Computed values

When cleavage of hydrogen from surface-bound PH<sub>3</sub>, with PH<sub>2</sub> and H both staying adsorbed, on Ni<sub>2</sub>Al<sub>3</sub>(10-11) terminated by aluminum is calculated with rev-vdW-DF2, the P-H bond length in the transition state (breaking bond) is 1.55 Å, the ν<sub>imag</sub> of the transition state (magnitude, slab frozen) is 744 cm⁻¹, the transition-state net Bader charge of the adsorbate is -0.60 e and the ZPE(TS) − ZPE(reactant state) is -0.09 eV.